Simulation summary

Zn7Al in Fm-3m
functional: EV93
electronic DOS in a window of about ±0.4 eV centered on the Fermi energy: 0.304 states/eV per atom

WRuCu$_2$Al$_6$ in Amm2
functional: GGA-PBEsol
atomic volume: 14.0 Å³/atom

Cd2Hg2SeTe3 in P-4m2, Zn substituting for Hg, 1 in 8
functional: r2SCAN-L
remark: doubtful: it includes the strain energy of another functional's geometry
substitution energy E$_{sub}$: -0.82 eV

Sc$_2$Ir$_3$Zn(10-10) surface in P-3m1, 11.5 Å film
functional: BLYP
electronic DOS in a window of about ±0.2 eV centered on the Fermi energy: 0.528 states/eV per atom

Sc$_4$Pt$_3$Ga in R-3m
functional: HSE
electronic DOS in a window of about ±0.4 eV centered on the Fermi energy: 0.431 states/eV per atom

Y$_5$Zn$_2$Bi in I4/mcm
functional: r2SCAN+SOC
electronic DOS in a window of about ±0.4 eV centered on the Fermi energy: 0.802 states/eV per atom

ordered InAs$_{0.8}$Sb$_{0.2}$(100) surface in Imm2, 8.7 Å film
functional: r²SCAN
mean distance to the closest neighbouring atom: 2.647 angstrom
vertical distance between the film's topmost and bottommost nuclei: 7.613 angstrom
smallest interatomic separation: 2.617 angstrom

TiCuSb in I4/mmm, (001) surface, 13.4 Å film
functional: r²SCAN
work function φ: 3.69 eV